{"compound": "gold monocyanide", "space_group": "P6mm", "method": "r2SCAN+rVV10", "shear modulus [GPa]": 29.9, "Young's modulus [GPa]": 77.7, "Poisson ratio": 0.30, "density [g/cm³]": 7.62, "hydrostatic bulk modulus [GPa]": 24.7, "universal anisotropy index": 69, "expt.": "density = 7.2 g/cm³ (hexagonal, 298 K)"}